Computed values

SiC [P63mc, #186], substitutional N on the Si site at the C core of the basal 90° Shockley partial dislocation, 4H polytype, Burgers vector 1/3⟨1-100⟩, line along ⟨11-20⟩, glide plane (0001), core structure: glide set, with the single-period reconstruction, one defect per 12.3 Å of line | HSE06 on r²SCAN geometries (remark: not checked against measurements) | ground-state charge of the core-segregated defect with E_F at the middle of the band gap 1 e | equilibrium charge state q in the bulk for E_F = E_VBM + E_g/2 1 e | (+1/0) transition level above the bulk valence band maximum for the defect at the dislocation core 1.59 eV | (0/-1) transition level above the bulk valence band maximum for the defect at the dislocation core 2.17 eV | charge transition level ε(+1/0) in the bulk, relative to the VBM 1.83 eV | charge transition level ε(0/-1) in the bulk, relative to the VBM 2.13 eV